{"formula": "ZrMoN2", "sg": "Pnma", "xc": "DFT-r2SCAN", "EFG V_zz (Zr) [×10²¹ V/m²]": 3.41, "electric field gradient asymmetry η at the zirconium nucleus": 0.59, "Zr quadrupolar coupling constant C_Q (absolute value) [MHz]": 14.5, "highest-frequency Zr NQR line [MHz]": 4.11, "EFG V_zz (Mo) [×10²¹ V/m²]": 1.86, "electric field gradient asymmetry η at the molybdenum nucleus": 1}
{"formula": "FeCoNiGa", "sg": "F-43m", "xc": "DFT-r2SCAN", "magnetization [T]": 1.34, "spin polarization P at the Fermi energy [%]": -37}